r²SCAN run on Ca8Cr3N8 (calcium chromium nitride) [C2/m, No. 12] finished: minimum Cr–N interatomic distance = 1.70 angstrom, minimum Ca–N interatomic distance = 2.37 angstrom
r²SCAN run on Rh4Ga3Si [I4/mmm] finished: average volume per atom = 13 Å³ per atom
r²SCAN run on HfV4Mn5 intermetallic [P4/mmm, No. 123] finished: average volume per atom = 14 Å³ per atom
r²SCAN run on YMgZn4 intermetallic [F-43m, No. 216] finished: bare Drude plasma energy = 5.21 eV, lowest volume plasmon energy Ep = 11.84 eV, −Re(ε)/Im(ε) at a wavelength of 633 nm = 0.75, solar absorptance at zero transmittance = 28 %, luminous transmittance of a 10 nm thick film = 16 %, mean imaginary dielectric constant ε₂ due to interband transitions at wavelengths of 800 to 2500 nm = 47
r²SCAN run on ScZrGa4 intermetallic [Imm2, No. 44] finished: imaginary dielectric function ε2 (interband only) at 3 eV = 18, imaginary dielectric function ε2 (interband only) at 5 eV = 13
r²SCAN run on CuAuO2 (copper gold oxide) [I4_122, No. 98] finished: calculated SOC-corrected band gap = 0.00 eV
r²SCAN run on Sc8As3NS3 [R-3m] finished: number of electrons in occupied 3d states per Sc atom = 1.8, band center ε_3d − EF of occupied Sc states = -2.79 eV, number of electrons in occupied 4s states per As atom = 1.5, band center ε_4s − EF of occupied As states = -11.49 eV, number of electrons in occupied 4p states per As atom = 4.0, band center ε_4p − EF of occupied As states = -3.31 eV
r²SCAN+rVV10 run on Sc3SbTe2 [Immm], 121Sb Mössbauer spectrum finished: Sb isomer shift relative to InSb = 1.67 mm/s, e²qQ for Sb = -1.40 mm/s, electric field gradient Vzz at Sb = 3.19 ×10²¹ V/m², ηQ(Sb) = 0.27
r²SCAN run on NaCu3O2 (sodium copper oxide) [Ibam, No. 72] finished: number of electrons in occupied 3d states per Cu atom = 9.6, centroid of the occupied Cu 3d PDOS (E_VBM = 0) = -2.12 eV, number of electrons in occupied 2p states per O atom = 5.2, centroid of the occupied O 2p PDOS (E_VBM = 0) = -5.06 eV
r²SCAN+rVV10 run on La5Sn2OSe [P4/mmm, No. 123] finished: mean imaginary dielectric constant ε₂ due to interband transitions at wavelengths of 800 to 2500 nm = 19
r²SCAN run on Ba7Ir6O19 (barium iridium oxide) [C2/m, No. 12] finished: average Bader volume of Ba = 22.5 Å3, average Bader volume of Ir = 11.7 Å3, average Bader volume of O = 12.5 Å3
r²SCAN shifted to the HSE06 gap run on Sn(SeO3)2 [P2_1/c, No. 14] finished: refractive index (589 nm, 8° from c) = 1.77, refractive index for 589 nm light polarised parallel to the b-axis = 1.91, n(589 nm) nearly ⊥ bc = 1.92
r²SCAN+U+rVV10 run on Cs3Cu2MnCl8 [P21/m] finished: spontaneous magnetization = 0.12 T, P(EF) = 100 %
r²SCAN shifted to the HSE06 gap with spin–orbit coupling run on BiBO3 [P2/c] finished: refractive index (589 nm, 3° from c) = 2.15, refractive index for 589 nm light polarised parallel to the b-axis = 2.19, n(589 nm) nearly ⊥ bc = 2.33
r²SCAN run on Ca6Ga2Al intermetallic [Immm, No. 71] finished: total magnetic moment per atom = 0.0 μ_B/atom
r²SCAN run on EuInF6 (europium indium fluoride) [Fm-3m, No. 225] finished: average volume per atom = 20 Å³ per atom